Simulation summary

crystal & space group & system & theory & result \\
\hline
ZrSn2SiO8 & P3m1, #156 & in the unit cell of TiSn2SiO8 & GGA-PBEsol & mean NN distance 1.761 Å; Zr-site bond length averaged over the 4 nearest neighbours 1.888 Å \\
ordered PtGe0.25Si0.75 & Pm, #6 & in the unit cell of Ni4GeSi3 & GGA-PBE & mean NN distance 2.347 Å; Pt-site bond length averaged over the 10 nearest neighbours 2.519 Å \\
ordered Hf0.5Zr0.5SiO4 & C222, #21 & in the unit cell of HfZrTi2O8 & GGA-PBEsol & mean NN distance 1.891 Å; Si-site bond length averaged over the 6 nearest neighbours 1.905 Å \\
PbCuO2 & P4/nmm, #129 & biaxially strained by +1.6% in the (001) plane, cell otherwise fixed & rev-vdW-DF2 & mean NN distance 2.077 Å; shortest Pb nearest-neighbour distance 2.331 Å; largest Pb–ligand distance in the first coordination shell 2.331 Å \\
Ru3MnO8 & C2/m, #12 & biaxially strained by +3% in the (001) plane, cell otherwise fixed & GGA-PBE & mean NN distance 1.979 Å; shortest O nearest-neighbour distance 1.973 Å; largest O–ligand distance in the first coordination shell 2.037 Å \\
ordered NbSe1.5Te0.5 & P3m1, #156 & biaxially strained by +2% in the (0001) plane, cell otherwise fixed & PBE+D3(BJ) & mean NN distance 2.641 Å; shortest Nb nearest-neighbour distance 2.595 Å; largest Nb–ligand distance in the first coordination shell 2.802 Å \\
ordered TiS0.5Se0.75Te0.75 & P3m1, #156 & in the unit cell of Mo4S2Se3Te3 & r2SCAN+rVV10 & mean NN distance 2.561 Å; Ti-site bond length averaged over the 6 nearest neighbours 2.584 Å \\
VMo2S3Se3 & P3m1, #156 & in the unit cell of NbMo2S3Se3 & PBE+D3(BJ) & mean NN distance 2.436 Å; V-site bond length averaged over the 6 nearest neighbours 2.427 Å \\
BiSbSeTe2 & P21/m & +2.4% uniaxial strain along [100], other dimensions held & PBE+D3(BJ) & mean NN distance 3.005 Å; shortest Te nearest-neighbour distance 2.968 Å; largest Te–ligand distance in the first coordination shell 3.113 Å \\
WSiC2 & P3m1, #156 & +1.12% [11-20]/[0001] shear strain & GGA-PBEsol & mean NN distance 1.940 Å; shortest C nearest-neighbour distance 1.887 Å; largest C–ligand distance in the first coordination shell 2.093 Å \\
ZB indium(III) phosphide & - & biaxially strained by +2% in the (001) plane, cell otherwise fixed & GGA-PBE & mean NN distance 2.615 Å; shortest P nearest-neighbour distance 2.615 Å; largest P–ligand distance in the first coordination shell 2.615 Å \\
SrAgBi & P63/mmc & +2.25% shear strain between [11-20] and [0001] & GGA-PBE & mean NN distance 3.092 Å; shortest Ag nearest-neighbour distance 2.856 Å; largest Ag–ligand distance in the first coordination shell 2.856 Å \\
HCdOBr & P63mc, #186 & in the unit cell of HCdOCl & GGA-PBE & mean NN distance 1.752 Å; Br-site bond length averaged over the 6 nearest neighbours 2.795 Å \\
HfCrN2 & Imm2, #44 & in the unit cell of HfMoN2 & GGA-PBE & mean NN distance 2.169 Å; Cr-site bond length averaged over the 6 nearest neighbours 2.221 Å \\
SrYMg4 & P63mc & on the lattice of SrCaMg4 & GGA-PBEsol & mean NN distance 3.271 Å; Y-site bond length averaged over the 16 nearest neighbours 3.712 Å \\
MnCo2 & P-3m1, #164 & +2% uniaxial deformation along [1-100], cell otherwise fixed & GGA-PBEsol & mean NN distance 2.414 Å; shortest Co nearest-neighbour distance 2.414 Å; largest Co–ligand distance in the first coordination shell 2.498 Å \\